optPBE-vdW predicts that PtTa2Te6 (space group C2/m) has a near-Fermi-level density of states (DOS, window half-width ≈ 0.4 eV) of 0.292 states/eV per atom.
PBEsol gives Zr2InGa2 (space group P4/mbm) a near-Fermi-level density of states (DOS, window half-width ≈ 0.4 eV) of 0.474 states/eV per atom.
PBEsol gives a neutral Zr vacancy defect (v(Zr)) (site 2 of 4) in HfZr4NbN6 (space group P3m1) (supercell size: 36 atoms) a near-Fermi-level density of states (DOS, window half-width ≈ 0.4 eV) of 0.303 states/eV per atom.
HSE06 predicts that Pd replacing Pt (Pd(Pt)) (site 2 of 4) in Ca2HfPt7P3 (space group F222) (substituted fraction x = 1/14) has a near-Fermi-level density of states (DOS, window half-width ≈ 0.4 eV) of 0.258 states/eV per atom.
LDA gives HfTa2Si2 (space group P4/mbm) a near-Fermi-level density of states (DOS, window half-width ≈ 0.4 eV) of 0.300 states/eV per atom.
r2SCAN predicts that Hf substituting for Zr in Zr2S (space group P63/mmc) (1 in 16) has a near-Fermi-level density of states (DOS, window half-width ≈ 0.4 eV) of 0.470 states/eV per atom.
PBEsol gives Sc4Au3Sn (space group C2/m) a near-Fermi-level density of states (DOS, window half-width ≈ 0.4 eV) of 0.894 states/eV per atom.
vdW-DF3-opt1 predicts that Zr2Ta3Si4 (space group P21/c) has a near-Fermi-level density of states (DOS, window half-width ≈ 0.4 eV) of 0.356 states/eV per atom.
HSE06 gives Al replacing Ni (Al(Ni)) in MoRu2Ni (space group P4/mmm) (substituted fraction x = 1/8) a near-Fermi-level density of states (DOS, window half-width ≈ 0.4 eV) of 0.528 states/eV per atom.
r2SCAN predicts that Ni12ZnSb3 (space group P4/mmm) has a near-Fermi-level density of states (DOS, window half-width ≈ 0.4 eV) of 0.730 states/eV per atom.
PBEsol gives Pb replacing Ga (Pb(Ga)) (11-fold site) in Mg7Ga4 (space group P-6m2) (substituted fraction x = 1/12) a near-Fermi-level density of states (DOS, window half-width ≈ 0.4 eV) of 0.329 states/eV per atom.
SG4 gives Au replacing Co (Au(Co)) in SrCo2Al9 (space group P6/mmm) (substituted fraction x = 1/4) a near-Fermi-level density of states (DOS, window half-width ≈ 0.4 eV) of 0.280 states/eV per atom.
HSE06 predicts that a neutral B vacancy defect (v(B)) in Pt5B2 (space group P-1) (supercell size: 28 atoms) has a near-Fermi-level density of states (DOS, window half-width ≈ 0.4 eV) of 0.286 states/eV per atom.
HSEsol predicts that a neutral Ni vacancy defect (v(Ni)) (6-fold site) in NbNi5 (space group F-43m) (supercell size: 24 atoms) has a near-Fermi-level density of states (DOS, window half-width ≈ 0.4 eV) of 0.527 states/eV per atom.
LDA predicts that Au replacing Hf (Au(Hf)) in Hf2S (space group P63/mmc) (substituted fraction x = 1/16) has a near-Fermi-level density of states (DOS, window half-width ≈ 0.4 eV) of 0.483 states/eV per atom.
PBEsol predicts that MnFe2Si (space group Fm-3m) has a near-Fermi-level density of states (DOS, window half-width ≈ 0.4 eV) of 0.822 states/eV per atom and a highest spin moment of any atom of 2.430 μB.